Simulation summary

Compound, Space group, System, Theory, Remark, Result
"ZrO₂ in the tetragonal P42/nmc structure with Er replacing 6.25% of the cations, charge-balanced by vacancies on 1.56% of the O sites", -, "epitaxially strained to the (111) plane of the polar phase at +2% biaxial strain, in its own lowest-energy orientation, single Zr₃₀Er₂O₆₃ SQS", DFT-r2SCAN, "the same calculation in r2SCAN+rVV10 missed its lab check; the tetragonal cell is distorted, and is tetragonal only on average", "mean strain-clamped static permittivity, electronic plus ionic 40.5; clamped out-of-plane static dielectric constant, with the fourfold axis tilted about 55° from the normal 28.3; smallest eigenvalue of the static εr tensor at zero strain change 20.4; median principal value of the static relative permittivity tensor, constant strain 34.3; highest principal component of the static clamped-strain permittivity 66.6"
amorphous In-Zn oxide (In:Zn = 1:2), -, "Zn atom (neighbours O at 1.96, 1.99, 2.03, 2.11 and 2.20 Å; H at 2.16 Å; nearest metal In at 2.94 Å; 2.16 Å from the defect) at interstitial H (charge 0; as H on metal; nearest metals Zn at 2.2 Å, In at 2.5 Å, In at 2.6 Å, In at 2.9 Å and Zn at 3.0 Å)", HSE06 on r2SCAN geometries, a learned potential made the glass; the structure isn't a minimum in HSE06; the isotropic part lacks core polarization; this form is never the stable one in HSE06, isotropic ⁶⁷Zn hyperfine coupling constant -22.4 MHz; ⁶⁷Zn HFC tensor principal value of least magnitude -18.4 MHz; zinc-67 principal hyperfine parameter A of intermediate magnitude -23.5 MHz; ⁶⁷Zn hyperfine coupling Azz (largest-magnitude principal value) -25.4 MHz
AlN(0001) with 75% of the top-layer Al atoms terminated by NH₂ and 25% by NH₃, -, "etch step *Al + *NH2 + HF(g) + H2O(g) → *Al-F + H2O(g) + NH3(g) (HF turning NH2 into NH3, with H2O as the proton's relay), 1.00 nm² surface cell", rev-vdW-DF2//r2SCAN+rVV10, not checked against measurements; the polar slab has an unscreened field, simultaneous adsorption energy of both reactant molecules (below zero when bound) -1.02 eV; ΣE(isolated products) − ΣE(isolated reactants) -1.66 eV; adsorbed product complex energy with respect to the isolated reactants 0.35 eV
an isolated pair of neutral C and Ne atoms, -, "lowest electronic state found, relative to the separate atoms", scalar-relativistic Hartree-Fock, not checked against measurements, pair interaction energy at an interatomic distance of 0.07 Å 7918.6 eV; pair interaction energy at an interatomic distance of 0.1 Å 4737.9 eV; pair interaction energy at an interatomic distance of 0.125 Å 3331.2 eV; pair interaction energy at an interatomic distance of 0.15 Å 2446.3 eV; pair interaction energy at an interatomic distance of 0.2 Å 1451.9 eV; pair interaction energy at an interatomic distance of 0.25 Å 953.6 eV
gas-phase reaction GeH2(CO) → GeH2 + CO, -, -, ωB97M-V//PBE0-D3(BJ), not checked against measurements, BDE_298 62.2 kJ/mol; ΔG_rxn at 298 K and 1 bar 24 kJ/mol; ΔG_rxn at 500 K and 1 bar -3 kJ/mol; ΔG_rxn at 700 K and 1 bar -28 kJ/mol
"amorphous multicomponent oxide with In, Ga and Zn cations in a mole ratio of 3:2:1", -, "O atom (neighbours In at 2.07 Å (which has 4 O), In at 2.11 Å (4 O), In at 2.29 Å (6 O); 3.65 Å from the defect) at an O vacancy (charge +1; the missing O was bonded to 1 In, 2 Ga and 1 Zn; nearest metals In at 2.0 Å, Ga at 2.0 Å, Zn at 2.5 Å, Ga at 2.5 Å and Ga at 3.5 Å)", HSE06 on r2SCAN geometries, not checked against measurements; a learned potential made the glass; this form is never the stable one in HSE06, ¹⁷O isotropic hyperfine coupling constant -26.1 MHz; ¹⁷O hyperfine coupling Axx (smallest-magnitude principal value) -11.0 MHz; intermediate-magnitude principal value of the ¹⁷O hyperfine tensor -11.4 MHz; ¹⁷O hyperfine principal value (largest in magnitude) -56.0 MHz
splitting of W(C₂H₅)F₃* into co-products WF₃* and C₂H₅* on the (110) face of tungsten, -, -, optB88-vdW//rev-vdW-DF2, this method puts whole depositions too far uphill, ΔrE for separately adsorbed species -0.39 eV
splitting of Al(CH₃)₂I* into co-products Al(CH₃)I* and CH₃* on the (111) face of molybdenum, -, -, optB88-vdW//rev-vdW-DF2, this method puts whole depositions too far uphill, ΔrE for separately adsorbed species 0.06 eV
SnF₄ (001) surface, -, "reaction Sn* + F* + CH3OH(g) → Sn(OCH3)* + HF(g) at a top Sn atom (originally bonded to 6 F), 1.65 nm² surface cell", ωB97M-V//r2SCAN+rVV10, not checked against measurements, reaction energy of ligand uptake 0.03 eV
interstitial Cu in amorphous HfO₂, -, "defect charge +1, EF at mid-gap, mean over cells (lowest-energy site in each)", DFT-r2SCAN, not checked against measurements; a learned potential made the glass; the glass settled further in some cells, solution energy referenced to bulk Cu 0.89 eV; solution energy relative to a free Cu atom -3.00 eV
chromium–iodine neutral-atom pair in isolation, -, lowest electronic state identified, scalar-relativistic r2SCAN, -, highest occupied molecular orbital (HOMO) energy at r = 2.2 Å -4.82 eV
gaseous SeF2, -, name: selenium difluoride, binary-encounter-Bethe (BEB) theory on Hartree-Fock orbitals with an ωB97M-V threshold, not checked against measurements, total electron ionization cross section at 10 eV 0.000323 Å²; total electron ionization cross section at 12 eV 0.287 Å²; total electron ionization cross section at 15 eV 0.689 Å²; total electron ionization cross section at 20 eV 1.39 Å²; total electron ionization cross section at 30 eV 2.98 Å²; total electron ionization cross section at 50 eV 4.56 Å²
Ti-site-substituted BaTiO₃ in the perovskite structure (1 Si per 8 f.u.), -, "stress-free, space group Cm", DFT-PBEsol, not checked against measurements; functionals give different space groups, "softest optical mode frequency at Γ (40 atoms per cell, LO-TO splitting not included) 72 cm^-1; ω_max(Γ) (optical modes, 40-atom cell, no LO-TO splitting) 779 cm^-1"
amorphous In-Ga oxide (In:Ga = 1:1), -, "Ga atom (bonded to 4 O; to 5 O without the defect; 2.16 Å from the defect) at an O vacancy holding two H (charge +2; as one H on metal and a hydroxyl; the missing O was bonded to 1 In and 2 Ga; nearest metals In at 2.0 Å, Ga at 2.2 Å, Ga at 2.2 Å, Ga at 3.2 Å and In at 3.3 Å)", LAK on r2SCAN geometries, such values missed their lab check; a learned potential made the glass; the structure isn't a minimum in HSE06, quadrupole interaction constant C_Q of the ⁷¹Ga nucleus 28.7 MHz
amorphous SiO2 with 4.1 OH per nm², -, "tetrakis(dimethylamido)hafnium adsorbed on a full inhibitor layer of butyl(dimethylamino)dimethylsilane (bound by SiMe2(nBu)(NMe2) + H* → SiC6H15* + C2H7N; 2.1 per nm²), 1.45 nm² cell", r2SCAN+rVV10, one patch of a glass that a learned potential made; the slab has a lower form, "d(H_ads–O_surf), shortest 2.32 Å; Δz of the precursor's Hf from the undisturbed layer's top heavy atom, positive above it 0.4 Å; q_Bader of the adsorbed molecule 0.02 e"
dissociation of Al(Me-amd)Cl* into AlCl* and Me-amd* on Al/Co-terminated CoAl(110), -, "Me-amd: N,N'-dimethylacetamidinate", rev-vdW-DF2, this method missed its lab check, activation energy (Ea) relative to the adsorbed reactant state 0.19 eV
the aqueous cleavage of the Si-O bond of SiF3-OSO2OH (a cluster model of SiO2 in sulfuric acid) by HF with H3O⁺, -, "3 further explicit waters, etchant at 1 mol/L, its parts already together, associative path", r2SCAN-D4/SMD//B3LYP-D4, this method missed its lab check; the change with temperature is unreliable, lg(k/s⁻¹) per bond from Eyring theory at 80 °C and c(preassociated etchant) = 1 mol/L 10.1
low-density amorphous InGaZnO₄ (5.53 g/cm³), -, "O atom (bonded to 1 In and 2 Ga; 3.65 Å from the defect) at an O vacancy holding two H (charge +2; as one H on metal and a hydroxyl; the missing O was bonded to 1 Ga and 2 Zn; nearest metals Ga at 2.1 Å, Zn at 2.2 Å, Zn at 2.5 Å, Zn at 3.3 Å and Ga at 3.9 Å)", LAK on r2SCAN geometries, such values missed their lab check; a learned potential made the glass, electric quadrupole coupling constant C_Q of the O-17 nucleus 4.23 MHz
"hydrogenated silicon-rich silicon nitride (SRN, a-SiN:H, H atomic fraction 13%) represented by Si₅₂N₅₆H₁₆", -, "reaction Si-H + HF → Si-F + H2 of one molecule with one Si-H bond, at one 1.49 Å bond picked for a low transition state, with the attacked Si bonded to 1 H, 2 N and 1 Si, and the leaving H to 1 Si", r2SCAN on r2SCAN+rVV10 geometries, not checked against measurements; the glass is a bond-switching model, energy of the unreacted molecule adjacent to the bond vs. the isolated molecule and guest-free glass -0.47 eV
reaction 8/3 CoAl(s) + Co(CO)4(g) → 4/3 Al2O3(s) + 11/3 Co(s) + 4 C(s), -, -, r2SCAN+rVV10//rev-vdW-DF2, "this method missed its lab check, putting depositions too far uphill", "electronic energy change of the reaction, ΔE -14.86 eV; Gibbs free energy change at 200 °C for gaseous reactants and products each at 1 bar -12.98 eV; Gibbs free energy change at 300 °C for gaseous reactants and products each at 1 bar -12.61 eV; Gibbs free energy change at 400 °C for gaseous reactants and products each at 1 bar -12.24 eV"
theta-Al₂O₃, -, "Si_Al-V_O associate, ground-state configuration in each charge state", DFT-HSE06, the supercell may bias an open shell's anisotropy; not checked against measurements, minimum principal component of the elastic dipole tensor for q = 0 (positive = expansive) -10.8 eV; second-largest principal component of the elastic dipole tensor for charge state 0 (positive if the defect expands the lattice) -3.3 eV; largest eigenvalue of the defect force-dipole tensor at charge 0 (positive when the defect expands the lattice) 2.3 eV
a single Au adatom at a B step (with a triangular microfacet) of Au(111), -, -, DFT-PBEsol, -, E_step − E_terrace (adatom at the lower step edge) -0.689 eV
gas-phase ion-pair formation e⁻ + SiMe2(SiH3) → SiMe2⁺ + SiH3⁻ + e⁻, -, -, CCSD(T)//ωB97X-D3(BJ), not checked against measurements, thermochemical threshold Eth(0 K) 8.71 eV
"disordered RuO2 layer on Ru(0001), with 3.8 OH per nm² (a model of ruthenium's native oxide)", -, "acetylacetone (enol) adsorbed, 1.57 nm² cell, gas at 10 Pa", transition-state theory on r2SCAN+rVV10, not checked against measurements; one patch of a glass that a learned potential made, "base-10 logarithm of the equilibrium fractional coverage of the intact adsorbate at 250 °C, without reactions -1.9"
"GaN(0001), with OH on three in four of the top Ga atoms and H2O on the rest", -, "reaction O-H* + Hf(NMe2)4 → O-Hf(NMe2)3* + HNMe2 (first ligand exchange), 1.05 nm² surface cell", HSE06-D3(BJ)//r2SCAN+rVV10, r2SCAN+rVV10 missed its lab check on barriers; a barrierless path may exist; a lower path may exist; other bonds change too; the polar slab has an unscreened field, reverse reaction barrier relative to the adsorbed product state 1.58 eV
gas-phase oxidative addition MoCp2 + H2 → MoH2Cp2, -, -, PBE0-D3(BJ)//ωB97X-D3(BJ), the same calculation in ωB97M-V missed its lab check on activation energies, activation enthalpy at 298 K relative to the separated reactants on the triplet surface 73.7 kJ/mol
the reaction RuOF4* + AlH3* → AlH3F* + RuOF3* on Ru(0001), -, -, RPBE//rev-vdW-DF2, this method puts whole depositions too far uphill, ΔrE for separately adsorbed species -2.56 eV
baddeleyite-type HfO₂, -, "N_O-N_O associate, charge +1, at a 3-fold site of O, C1 symmetry, local vibrational mode: the only one, mainly a stretch of N-N", PBEsol at r2SCAN's lattice, "its lab check passed, but had no case like this", harm. freq. 1138 cm^-1
TiN, Fm3̄m, "point defect Bᵢ, alternative low-energy site, B coordinated by 4 N, 1.84 Å from the nearest ideal N position", DFT-r2SCAN, -, partial charge on boron from Bader analysis 1.94 e; boron atomic volume V from Bader partitioning 1.9 Å3
Cu, Fm-3m, "Nb migration by the vacancy mechanism, path: the lowest for long-range travel, on Cu's site, paired with a vacancy of Cu", RPBE, a rival form or path lies close; the same calculation in PBEsol missed its lab check, "ΔP_min, lowest principal value of the transition-state elastic dipole tensor less the orientational average of the ground-state one (P > 0 for expansion) -1.3 eV; intermediate principal value of the saddle-point elastic dipole tensor relative to the orientation-averaged ground state (positive = expansive) 1.1 eV; ΔP_max, largest principal elastic dipole of the transition state after subtracting the orientation-averaged ground-state dipole (positive for dilatation of the crystal) 5.8 eV"
a-In-Ga-O (cation ratio In:Ga = 3:1), -, "O atom (bonded to 3 In; 1.78 Å from the defect) at interstitial H (charge +1; as a hydroxyl; nearest metals In at 2.5 Å, In at 2.6 Å, In at 2.8 Å, In at 2.9 Å and In at 2.9 Å)", DFT-r2SCAN, such values missed their lab check; a learned potential made the glass, electric quadrupole coupling constant C_Q of the O-17 nucleus 3.40 MHz; EFG tensor asymmetry 0.28
vacancy of Mo in free-standing monolayer MoS2 (2H) under 2% biaxial compression, -, -, r2SCAN+rVV10+SOC, such values missed their lab check, double acceptor level (-/2-) above Ev 2.05 eV; double acceptor level (-/2-) below Ec -0.13 eV; absolute (-1/-2) transition level (vacuum level = 0) -3.98 eV